When transition state 1 of the Si(NH2)2(OH)-N(SiH3)2 + OH⁻ reaction in water (Si-N cleavage, silicon nitride cluster model) (3 further explicit waters, etchant at 1 mol/L, associative path; at this point: Si-O forms) is calculated with ωB97M-V/SMD//B3LYP-D4, the Si-N Wiberg bond order (bond to the leaving group) is 0.66, the intrinsic atomic orbital charge on the central Si is 1.75 e, the intrinsic atomic orbital charge on the leaving N is -1.33 e and the Si-O Wiberg bond order (forming bond) is 0.18.
We ran ωB97M-V/SMD//B3LYP-D4 on the first transition state in the aqueous cleavage of the Si-N bond of Si(NH2)(OH)2-N(SiH3)2 (a cluster model of silicon nitride) by F⁻ (3 further explicit waters, etchant at 1 mol/L, associative path; at this point: Si-F forms) and found that its Si-N Wiberg bond order (bond to the leaving group) is 0.71, its intrinsic atomic orbital charge on the central Si is 1.82 e, its intrinsic atomic orbital charge on the leaving N is -1.34 e and its Si-F Wiberg bond order (forming bond) is 0.15.